Simulation summary

| Compound | Space group | Case | Functional | Remark | Result |
|---|---|---|---|---|---|
| β-silicon nitride | P63/m | O at an interstitial site next to a Si vacancy, charge -3, spin 1/2, about Cs symmetry, nucleus: N with 2 Si at 1.61 to 1.62 Å, 2.71 Å from the atom with the most spin, mean of 2 alike | DD-PBE0 on HSE06 geometries | - | ¹⁴N isotropic hyperfine coupling constant 1.91 MHz; ¹⁴N anisotropic hyperfine constant b (A∥ = a + 2b) 0.93 MHz; quadrupolar coupling constant CQ for nitrogen-14 1.06 MHz; integrated spin magnetization in the atom's Voronoi volume 0.013 electrons |
| hexagonal gallium nitride | - | substitutional Li on the Ga site, charge +1, spin 3/2, about Cs symmetry, nucleus: N with 3 Ga at 1.91 to 1.92 Å and 1 Li at 1.95 Å, 3.35 Å from the atom with the most spin | r²SCAN on HSE06 geometries | a lower, rearranged state exists; the ground state is unsure; in a test radical the isotropic part was over 25% off the all-electron value | ¹⁴N isotropic hyperfine coupling constant 4.42 MHz; ¹⁴N anisotropic hyperfine constant b (A∥ = a + 2b) 2.43 MHz |
| sinoite (disilicon dinitride oxide) | - | H at an interstitial site next to antisite O on the N sublattice, charge -1, spin 1/2, about C1 symmetry, nucleus: N with 3 Si at 1.69 to 1.82 Å, 1.82 Å from the atom with the most spin | DD-PBE0 on HSE06 geometries | this charge is never the stable one | ¹⁴N isotropic hyperfine coupling constant 53.5 MHz; ¹⁴N anisotropic hyperfine constant b (A∥ = a + 2b) 4.37 MHz; quadrupolar coupling constant CQ for nitrogen-14 -2.14 MHz; integrated spin magnetization in the atom's Voronoi volume 0.109 electrons |
| h-BN | P63/mmc | vacancy of B, at the measured lattice, charge -1, spin 1, about D3h symmetry, nucleus: N with 3 B at 1.44 to 1.47 Å, 2.45 Å from the atom with the most spin, mean of 6 alike | HSE06 | - | ¹⁴N isotropic hyperfine coupling constant 5.13 MHz; ¹⁴N anisotropic hyperfine constant b (A∥ = a + 2b) 0.88 MHz; quadrupolar coupling constant CQ for nitrogen-14 -0.15 MHz; η 0.60; integrated spin magnetization in the atom's Voronoi volume 0.027 electrons; spin-up minus spin-down s occupation in the atom's PAW sphere 0.004 electrons |